Simulation summary

With DFT-HSE06, we obtain for BaCaIn2Al2Te8 in P422 (remark: doubtful: it includes the strain energy of another functional's geometry) a mixing energy relative to BaInAlTe4 and CaInAlTe4 in the P4/nbm structure of 3.730 meV atom⁻¹.